At the DFT (r2SCAN) level, Ge$_{2}$Mo$_{3}$Si$_{4}$ in P4/nmm, no. 129 shows a crystallographic density D$_{x}$ of 6.82 g/cm3, an energy relative to the most stable decomposition products of 30 meV per atom, an atomisation energy per atom of 5.15 eV atom⁻¹ and a Fermi-level density of states of 0.12 per eV per atom.

At the r2SCAN+rVV10 level, O$_{3}$RaTi in Pm$\bar{3}$m, no. 221 shows a crystallographic density D$_{x}$ of 8.12 g/cm3, an energy relative to the most stable decomposition products of 21 meV per atom and an atomisation energy per atom of 6.38 eV atom⁻¹.

At the r2SCAN+rVV10 level, AlIn$_{7}$S$_{8}$ in Pm, no. 6 shows a crystallographic density D$_{x}$ of 4.78 g/cm3, an energy relative to the most stable decomposition products of 44 meV per atom and an atomisation energy per atom of 3.65 eV atom⁻¹.

At the r2SCAN+rVV10 level, AgCs$_{2}$Te$_{4}$V in Fddd, no. 70 shows a crystallographic density D$_{x}$ of 5.02 g/cm3 and an atomisation energy per atom of 3.21 eV atom⁻¹.

At the DFT (r2SCAN) level, N$_{11}$Tb$_{6}$Zr$_{6}$ in R$\bar{3}$m, no. 166 shows a crystallographic density D$_{x}$ of 8.58 g/cm3, an energy relative to the most stable decomposition products of 13 meV per atom and a Fermi-level density of states of 0.26 per eV per atom.

At the r2SCAN+U+rVV10 level, CsMoReO7 in Cmc21 shows a crystallographic density D$_{x}$ of 5.62 g/cm3 and an energy relative to the most stable decomposition products of 28 meV per atom.

At the r2SCAN+rVV10 level, AgS in Pnnm shows a crystallographic density D$_{x}$ of 5.39 g/cm3, an energy relative to the most stable decomposition products of 123 meV per atom and an atomisation energy per atom of 3.10 eV atom⁻¹.

At the r2SCAN+rVV10 level, Br$_{5}$F$_{11}$Pt$_{4}$ in P1, no. 1 shows a crystallographic density D$_{x}$ of 6.53 g/cm3, an energy relative to the most stable decomposition products of 21 meV per atom and an atomisation energy per atom of 3.16 eV atom⁻¹.